DFT results

At the PBEsol level, the (010) surface of bismuth niobate (BiNbO4) (space group C2/c, #15) (5.6 Å film) shows a CBM depth below vacuum of 4.78 eV.
According to r²SCAN, the (100) surface of YZrGe (space group P4/nmm) (4.1 Å film) has an average DOS within approximately ±0.2 eV of the Fermi level of 1.644 states/eV per atom.
According to HSE06, SrRh2O6 (space group P-31m, #162) (remark: doubtful: it includes the strain energy of another functional's geometry) has a formation enthalpy of -1.09 eV atom⁻¹.
At the r²SCAN level, the Sr4IrPd(001) surface (space group C2/c, #15) (12.8 Å film) shows an average nearest-neighbor distance of 2.895 Å, a vertical distance between the film's topmost and bottommost nuclei of 12.01 Å and a min. internuclear distance of 2.516 Å.